DFT results

Within r²SCAN+rVV10, Ce-substituted Pca2₁ HfO2, 12.5% of cation sites (Hf28Ce4O64 SQS (one configuration), (001) film strained biaxially by 0%, collective polarization reversal, o-t-o path) (remark: not checked against measurements) is found to have a switching barrier of 62.7 meV per formula unit, an energy of the reversed state relative to the start, with the dopants left in place of 3.6 meV per formula unit and a spontaneous polarization (half the charge switched along c) of 48.8 μC/cm².

w-AlN with 2.08% P on the anion sublattice (unstressed, Al48PN47 simulation cell, polarization switching of 48 f.u. along the lowest unconstrained path identified) was studied in r2SCAN (remark: not checked against measurements), where its switching barrier equals 85.8 meV per formula unit.

Within r2SCAN, polar Pca2₁ Hf0.5Zr0.5O2 containing Be on 3.12% of cation sites together with compensating O-site vacancies on 1.56% of O sites (uniform switching with polar-spacer interchange, (001) film, ε_biax = +2%, one quasirandom Zr16Hf15BeO63 cell) (remark: not checked against measurements) is found to have a switching barrier of 22.2 meV per formula unit, an energy of the reversed state relative to the start, with the dopants left in place of -4.8 meV per formula unit and a spontaneous polarization (half the charge switched along c) of 37.6 μC/cm².

Within HSE06 on r²SCAN+rVV10 geometries, wurtzite Al0.75Sc0.25N carrying Hf on the cation sublattice at 4.17% site occupancy and C on the anion sublattice at 4.17% site occupancy (cell relaxed to zero stress, single Al34Sc12Hf2C2N46 SQS, all units switched together via the layered hexagonal phase) (remark: not checked against measurements) is found to have a switching barrier of 102.8 meV per formula unit.